DFT results

Calculations on the 193Ir Mössbauer spectrum of Sc4Ir2Pt (space group R-3m) with DFT (r2SCAN) yield a quadrupole splitting (QS) at the Ir site of -0.30 mm/s, a V_zz(Ir) of -1.94 ×10²¹ V/m² and an EFG asymmetry (Ir) of 0.00.